Simulation summary

Within ωB97X-D3(BJ), the gas-phase ligand-exchange reaction TiF4 + SiH2Cl2 → TiClF3 + SiH2ClF is found to have a d(Ti-F) for the reacting bond of reactant 1 of 1.74 Å, a Ti–F Mayer bond order in the first reactant (reacting bond) of 0.98, a Hirshfeld atomic charge on titanium in reactant 1 of 0.84 e, a length of the reacting Si–Cl bond in the second reactant of 2.04 Å, a MBO of the reacting Si–Cl bond in reactant 2 of 1.18 and a Hirshfeld charge of the silicon atom in the second reactant of 0.35 e.

the gas-phase abstraction TiF4 + H → TiF3 + HF was studied in ωB97X-D3(BJ), where its d(Ti-F) for the reacting bond of reactant 1 equals 1.74 Å, its Ti–F Mayer bond order in the first reactant (reacting bond) equals 0.98 and its Hirshfeld atomic charge on titanium in reactant 1 equals 0.84 e.